DFT results

r2SCAN+D3(BJ) run on S in P3221, +1.5% uniaxial strain along [0001] finished: strain energy = 2.245 meV/atom, longitudinal stress in uniaxial tension (+) or compression (−) = 2.109 GPa
PET-MAD-S 1.6+D3(BJ) (machine-learned potential) run on α-HgS, [1-100]–[11-20] shear strain: +3% finished: strain energy = 0.957 meV/atom, shearing stress (τ) = 0.440 GPa
PET-MAD-S 1.6 (machine-learned potential) run on SbGa3Se4Te2 in Cm, +1.6% uniaxial strain along [100] finished: strain energy = 1.008 meV/atom, longitudinal stress in uniaxial tension (+) or compression (−) = 0.650 GPa
SevenNet-0 (machine-learned potential) run on Rh3Co13 in Cmm2, +2% biaxial strain in the (010) plane, other dimensions held finished: strain energy = 12.98 meV/atom, mean in-plane stress (negative in compression) = 8.675 GPa
r2SCAN run on α-Ga4GeO8 in #12, +1.5% uniaxial deformation along [010] finished: strain energy = 2.179 meV/atom, longitudinal stress in uniaxial tension (+) or compression (−) = 4.395 GPa
r2SCAN+D3(BJ) run on InGa3Tl4Se8 in #156, biaxially strained by -0.5% in the (0001) plane finished: strain energy = 0.368 meV/atom, mean in-plane stress (negative in compression) = -0.415 GPa
MACE-MPA-0 (machine-learned potential) run on Cs2LiYI6 in #225, -1% uniaxial deformation along [110] finished: strain energy = 0.210 meV/atom, longitudinal stress in uniaxial tension (+) or compression (−) = -0.160 GPa
LAK run on CdHgSeTe in #25, biaxially strained by +2% in the (010) plane finished: strain energy = 5.456 meV/atom, mean in-plane stress (negative in compression) = 1.230 GPa